{"formula": "HfB2", "sg": "P6/mmm", "case": "H interstitial migration, ∥ [001], direction of lowest diffusivity, no quantum tunneling", "xc": "r²SCAN+rVV10 + harmonic transition-state theory on rescaled r²SCAN geometries and vibrations", "remark": "not checked against measurements", "common logarithm of the diffusion constant in m² s⁻¹ at 100 °C": -24.1, "common logarithm of the diffusion constant in m² s⁻¹ at 400 °C": -15.9, "common logarithm of the diffusion constant in m² s⁻¹ at 800 °C": -12.1, "activation energy for diffusion from the Arrhenius slope at 400 °C [eV]": 1.36, "log10 of the diffusion pre-exponential factor D0 (m²/s) at 400 °C": -5.7}
{"formula": "α-quartz GeO2", "sg": "P3121", "case": "Al on Ge's site next to N on O's site, charge +1, spin 1/2, about C1 symmetry, nucleus: Ge with 4 O at 1.71 to 1.77 Å, 4.21 Å from the atom with the most spin", "xc": "DD-PBE0 on HSE06 geometries", "remark": "the isotropic part lacks core polarization", "isotropic ⁷³Ge hyperfine constant [MHz]": -3.86, "anisotropic ⁷³Ge hyperfine coupling constant b (A∥ = a + 2b) [MHz]": -0.34}
{"formula": "Ba4Zr3O10 in the Ruddlesden-Popper structure", "case": "(001) film at +2% biaxial strain, space group Cmce, the ideal Ruddlesden-Popper cell's axes a ≤ b, single domain at 0 K and fixed strain", "xc": "r²SCAN+rVV10 with PBEsol's Born charges and ε∞", "remark": "not checked against measurements", "large-signal εr (E ⊥ film plane, ±1 MV/cm)": 24.2, "P(1 MV/cm) − P(0) along the film normal [μC cm⁻²]": 2.05, "dielectric energy storage density under a field of 1 MV/cm perpendicular to the film [J/cm³]": 1.02}
{"formula": "am-In2O3", "case": "In atom (bonded to 6 O; 3.95 Å from the defect) at an O vacancy with one H 3.3 Å away (charge -1; as H on metal; the missing O was bonded to 3 In; the metals nearest to the vacant site are In at 1.4 Å, In at 1.9 Å, In at 2.3 Å, In at 3.1 Å and In at 3.8 Å)", "xc": "HSE06 on r²SCAN geometries", "remark": "such values missed their lab check, which had only other elements; a learned potential made the glass; metals trap two of the electrons, and in HSE06 such forms are almost never as stable as charge +1", "C_Q (e²qQ/h) of ¹¹⁵In [MHz]": 23}